Simulation summary

Compound & Case & Theory & μ_e along the field (Monte Carlo, 600 K) [cm²/(V s)] \\
\hline
β-Si3N4 & bands: hse06, direction: fastest, kelvin: 600, field: 100, length: 50 & ensemble Monte Carlo (on r²SCAN's valleys corrected by HSE06) & 85 \\